Q: What does transition-state theory on rev-vdW-DF2//r2SCAN+rVV10 give for the reaction [C2H5O]* + Ru(tmm)(CO)3 → [C2H5O]Ru(tmm)(CO)2* + CO (Ru(tmm)(CO)3 = tricarbonyl(trimethylenemethane)ruthenium) at a full inhibitor layer of ethanol (bound by EtOH + OH* → C2H5O* + H2O; 4.7 per nm²), less one molecule per cell, on amorphous Ta2O5 with 4.7 OH/nm² (surface cell area 1.27 nm², p = 10 Pa) (remark: not checked against measurements; an unconfirmed saddle; one patch of a glass that a learned potential made; the slab has a lower form; with estimated vibrations)?
A: The log10 of the site-normalized net reaction rate in s⁻¹ at 150 °C, with competing channels neglected is -18.2, the log10 of the site-normalized net reaction rate in s⁻¹ at 250 °C, with competing channels neglected is -15.0 and the log10 of the site-normalized net reaction rate in s⁻¹ at 350 °C, with competing channels neglected is -12.8.

Task: estimate the transition-state theory on rev-vdW-DF2//r2SCAN+rVV10 result for the reaction O-H* + HfCl4 → O-HfCl3* + HCl at a full inhibitor layer of benzenethiol (bound by PhSH + OH* → C6H5S* + H2O; 4.2 per nm²), less one molecule per cell, on amorphous HfO2 with 6.7 OH/nm² (surface cell area 1.19 nm², p = 10 Pa) (remark: not checked against measurements; a higher saddle may lie on the way; no saddle was found; one patch of a glass that a learned potential made; the products lie above the transition state; with estimated vibrations).
Answer: log10 of the site-normalized net reaction rate in s⁻¹ at 150 °C, with competing channels neglected -4.5, log10 of the site-normalized net reaction rate in s⁻¹ at 250 °C, with competing channels neglected -3.3 and log10 of the site-normalized net reaction rate in s⁻¹ at 350 °C, with competing channels neglected -2.4

Task: estimate the transition-state theory on rev-vdW-DF2//r2SCAN+rVV10 result for the reaction iPrOH → C3H7O* + H* (by C-H scission; iPrOH = isopropanol) on Ru(0001) (clean surface) (surface cell area 1.01 nm², p = 10 Pa) (remark: this method missed its lab check on sticking probabilities; assumes that the H is carried off).
Answer: log10 of the site-normalized net reaction rate in s⁻¹ at 150 °C, with competing channels neglected 3.8, log10 of the site-normalized net reaction rate in s⁻¹ at 250 °C, with competing channels neglected 3.1, log10 of the site-normalized net reaction rate in s⁻¹ at 350 °C, with competing channels neglected 2.5 and log10 of the site-normalized net reaction rate in s⁻¹ at 450 °C, with competing channels neglected 2.2

Q: What does transition-state theory on r2SCAN+rVV10 give for the reaction [C2H5O]* + Ru(tmm)(CO)3 → [C2H5O]Ru(tmm)(CO)2* + CO (Ru(tmm)(CO)3 = tricarbonyl(trimethylenemethane)ruthenium) at a full inhibitor layer of ethanol (bound by EtOH + OH* → C2H5O* + H2O; 5.4 per nm²), less one molecule per cell, on amorphous Al2O3 with 7.2 OH/nm² (surface cell area 1.11 nm², p = 10 Pa) (remark: not checked against measurements; a spectator ligand has slipped on or left its metal; from a constrained structure, not a true saddle; one patch of a glass that a learned potential made; the separated products may be too high; the slab has a lower form; the true top may be higher; with estimated vibrations)?
A: The log10 of the site-normalized net reaction rate in s⁻¹ at 150 °C, with competing channels neglected is -20.7, the log10 of the site-normalized net reaction rate in s⁻¹ at 250 °C, with competing channels neglected is -17.1 and the log10 of the site-normalized net reaction rate in s⁻¹ at 350 °C, with competing channels neglected is -14.6.